Task: estimate the HSE06 on r2SCAN geometries result for Cl_O-doped MgZnO2 (Pmc21) at 6.25% site fraction, 2.6×10²¹ Cl/cm³ (ordered alloy, periodic array of neutral dopants, site beside 2 Mg and 2 Zn, at the undoped r2SCAN lattice, site symmetry m, no spin-orbit coupling) (remark: not checked against measurements; another form is close in energy, and other methods may prefer it).
Answer: εF − εc for rigid undoped-host bands at matched electron concentration 1.589 eV and rigid-band density of states at the Fermi level of the undoped host at the same electron concentration 3.3e+21 per eV per cm³